Calculations on Cr_{Cu} in copper titanium telluride CuTi2Te4 (space group I41/amd) (1 in 4) with HISS yield a net spin magnetic moment per cell of 10.37 μ_B and a largest on-site spin moment of 3.708 μ_B.

With r²SCAN, we obtain for neutral Li_{i} in magnesium manganese oxide MgMnO2 (space group C2/m) (32-atom cell) (remark: doubtful: the moment doesn't fit the electron count, so bands are partly filled on this k-mesh) a net spin magnetic moment per cell of 0.806 μ_B and a largest on-site spin moment of 4.342 μ_B.